DFT results

## amorphous phase of Ni30Al45C25, melt-quench model, fixed atomic positions
PBEsol + Kubo-Greenwood results
remark: the same calculation in r2SCAN missed its lab check on glasses; some light atoms bonded to each other; not fully relaxed; a learned potential made the glass
residual resistivity: 238 μΩ·cm

## tetragonal Al2Cu in I4/mcm, no. 140, germanium atoms randomly occupying aluminum lattice sites, c = 11.9/100 per lattice site, or 18% relative to Al sites only, static ions, directional average
r2SCAN + Kubo-Greenwood on PBEsol geometries results
residual resistivity ρ_0: 14.8 μΩ·cm
residual resistivity per unit defect concentration: 1.2 μΩ cm per % of sites

## orthorhombic NiSi in Pnma, no. 62, copper atoms randomly occupying nickel lattice sites, c = 3.1/100 per lattice site, or 6% relative to Ni sites only, static ions, directional average
LDA + Kubo-Greenwood on PBEsol geometries results
remark: the extrapolation to zero broadening is over 20% unsure; may be somewhat high, as the method gives the perfect crystal a resistivity too
residual resistivity ρ_0: 5.5 μΩ·cm
residual resistivity per unit defect concentration: 1.8 μΩ cm per % of sites

## W in Im-3m, randomly placed Cr atoms on W sites, 25.0 per 100 lattice sites, atoms at rest, averaged over directions
LDA + Kubo-Greenwood on PBEsol geometries results
remark: the extrapolation to zero broadening is over 20% unsure; spin-orbit coupling, which is left out, would probably raise it
residual resistivity ρ_0: 5.1 μΩ·cm
residual resistivity per unit defect concentration: 0.20 μΩ cm per % of sites

## amorphous Ni54Al36N10, melt-quenched, begun with parallel moments, atoms at rest, two spin channels in parallel
LDA + Kubo-Greenwood on PBEsol geometries results
remark: the same calculation in PBEsol missed its lab check on glasses; spin mixing could raise it; a learned potential made the glass
residual resistivity: 145 μΩ·cm

## cubic Mo in Im-3m, no. 229, nickel atoms randomly occupying molybdenum lattice sites, 3.0 defects per 100 lattice sites, static lattice, directionally averaged
LDA + Kubo-Greenwood on PBEsol geometries results
residual resistivity ρ_0: 19.5 μΩ·cm
residual resistivity per unit defect concentration: 6.5 μΩ cm per % of sites

## Al3Zr in I4/mmm, randomly placed Cl atoms on Zr sites, D023 structure, 5.8 per 100 lattice sites, or 23% of the Zr sites, atoms at rest, averaged over directions
PBEsol + Kubo-Greenwood results
remark: many defects may have changed form on relaxing
residual resistivity ρ_0: 180 μΩ·cm
residual resistivity per unit defect concentration: 31 μΩ cm per % of sites

## hexagonal Ru in P6_3/mmc, no. 194, tungsten atoms randomly occupying ruthenium lattice sites, 6.2 defects per 100 lattice sites, static lattice, directionally averaged
r2SCAN + Kubo-Greenwood on PBEsol geometries results
residual resistivity ρ_0: 9.8 μΩ·cm
residual resistivity per unit defect concentration: 1.6 μΩ cm per % of sites